DFT results

HSE06 predicts that the neutral silicon vacancy (Vac_Si) (next to 4 Si, 2 Ta and 2 V) in Si8 Ta2 Ti1 V1 in No. 5 (vs. pure elements, 36 atoms/cell) (remark: doubtful: it includes the strain energy of another functional's geometry) has a defect formation energy of -0.15 eV.